Computed values

Co2NiSi6 (I4/mmm) ((001) biaxial strain, ε = +2%) was studied in PBE, where its computed band gap equals 0.00 eV.
Within PBEsol, PtNi3SiGe3 (Pm) ((001) biaxial strain, ε = -1%) is found to have a longest distance from Si to its first shell of neighbours of 2.422 Å and a strain normal to the (001) plane of 1.100 %.
Within PET-OMat-S (machine-learned potential), Mg2ZrVS6 (R3) is found to have a bulk modulus of 71 GPa.
TaNbSe5 (P2/m) was studied in r2SCAN, where its energy of formation equals -0.50 eV per atom.
Pb2ZrTiO6 (P4mm) (-1% uniaxial strain along [110]) was studied in PET-MAD-S 1.6 (machine-learned potential), where its energy relative to the unstrained cell equals 0.703 meV/atom and its uniaxial stress, positive in tension equals -1.659 GPa.
SnGeSiN4 (Pm) was studied in HSE06@PBE, where its computed band gap equals 2.83 eV.
R-phase BiFeO3 (at 2.5 GPa) was studied in PBEsol, where its net moment equals 0.00 μB per atom. As measured, BiFeO3 (perovskite) has a saturation moment per atom of 0.01 μB (in a saturating field, 5 K, weak ferromagnetism of canted antiferromagnet, epitaxial film, SQUID magnetometry).
CdHgSeTe (R3m) was studied in LDA (remark: without LO-TO splitting), where its top optical phonon equals 170 cm⁻¹.
ScTaO4 (Cmc21) (at 5 GPa) was studied in PBEsol, where its volume equals 12.1 Å³ per atom.
Within r2SCAN+D3(BJ), HfPtS4 (P3m1) (same cell size and shape as HfSnS4) (remark: doubtful) is found to have a hole mass (harmonic mean over directions) of 1.625 m_e.
NiSnV2O8 (C2/m) was studied in rSCAN, where its largest spin moment on one atom equals 1.654 μB.
Within PET-OMAD-S+D3(BJ) (machine-learned potential), In4GaAs3Sb2 (Cm) (under biaxial strain of +1.6% in the (010) plane, other dimensions fixed) is found to have an energy relative to the unstrained cell of 5.505 meV/atom and a mean in-plane stress, positive in tension of 1.864 GPa.